Simulation summary

RuAl(100)/AgIn5Se8(001) | r2SCAN+rVV10 with HSE06 band edges (remark: this method failed a lab check: a barrier's change between two metals on one substrate) | φBn: 0.25 eV | φBp: 0.93 eV
Cr(100)/SrPo(100) | r2SCAN+rVV10 with HSE06 band edges (remark: this method failed a lab check: a barrier's change between two metals on one substrate) | φBn: 0.15 eV | φBp: 1.34 eV
Cu2SnTe3(010)/PtS(100) | r2SCAN+rVV10 with HSE06 band edges (remark: this method failed a lab check: a barrier's change between two metals on one substrate) | φBn: 1.21 eV | φBp: 0.36 eV
MoSi2(001)/BaTiSi3O9(0001) | r2SCAN+rVV10 with HSE06 band edges (remark: this method failed a lab check: a barrier's change between two metals on one substrate) | φBn: 1.16 eV | φBp: 3.91 eV
WSi2 contact to BAs(001) | r2SCAN with HSE06 band edges (remark: this method failed a lab check: a barrier's change between two contacts on one III–V crystal; this method failed a lab check: a barrier's change between two nitrides or other such compounds on Si or Ge) | φBn: 1.61 eV | φBp: 0.15 eV
Fm-3m LaS(100) on I4mm BaSrTi2O6(110) [perovskite (100)] | r2SCAN+rVV10 with HSE06 band edges (remark: this method failed a lab check: a barrier's change between two metals on one substrate) | φBn: 0.03 eV | φBp: 3.28 eV
Os contact to ZnSe(110) | r2SCAN with HSE06 band edges (remark: this method failed a lab check: a barrier's change between two contacts on one III–V crystal; this method failed a lab check: a barrier's change between two nitrides or other such compounds on Si or Ge) | φBn: 0.80 eV | φBp: 1.49 eV
Cr2AlC(10-10)/rhombohedral BaTiO3(11-20) | r2SCAN+rVV10 with HSE06 band edges (remark: this method failed a lab check: a barrier's change between two metals on one substrate) | φBn: 0.22 eV | φBp: 3.44 eV
Ta(110) on Y2O3(110) (bixbyite structure) | r2SCAN+rVV10 with HSE06 band edges | φBn: 1.55 eV
a-Hf0.6La0.4O1.1N0.47 gate dielectric on GaN | r2SCAN with hybrid band edges (remark: a learned potential made the glass; this method failed a lab check: barrier for electrons) | barrier height for electrons going from GaN to Hf0.6La0.4O1.1N0.47: 1.301 eV
VIr3 contact to SiGe(001) | r2SCAN with HSE06 band edges (remark: this method failed its lab check) | φBn: 0.62 eV | φBp: 0.41 eV
PtGe on AlGaN2(0001) | r2SCAN with HSE06 band edges (remark: this method failed its lab check) | φBn: 2.24 eV | φBp: 1.94 eV
VIr contact to GaAs(001) | r2SCAN with HSE06 band edges (remark: this method failed its lab check) | φBn: 0.50 eV | φBp: 0.72 eV
La4Rh3 contact to AlGaAs2(001) | r2SCAN with HSE06 band edges (remark: this method failed its lab check) | φBn: 0.56 eV | φBp: 1.18 eV
tetragonal YSi2(103)/LaNbO4(010) | r2SCAN+rVV10 with HSE06 band edges (remark: this method failed a lab check: a barrier's change between two metals on one substrate) | φBn: 0.77 eV | φBp: 4.50 eV
ZrBi on ZnO(0001) | r2SCAN with HSE06 band edges (remark: this method failed its lab check) | φBn: -0.97 eV | φBp: 3.47 eV